Calculated properties

- Y substituting for Zr in amorphous Cu50Zr50, averaged over sites: r2SCAN (remark: a learned potential made the glass) Bader charge of Y 1.42 e, Bader volume of Y 15.6 Å³, magnetic moment of Y 0 μB, distance from Y to its nearest atom 2.79 Å
- IrO2 (#136), Y diffusion via vacancies, Ir-site substitutional–vacancy pair, vacancy also on the Ir site: r2SCAN (remark: a structure wasn't relaxed in its final electronic state) Bader charge of Y (at the transition state) 2.26 e, magnetic moment of Y (at the transition state) 0.02 μB, relaxation volume (at the transition state) 8.0 Å³, shortest Y-O distance (at the transition state) 2.10 Å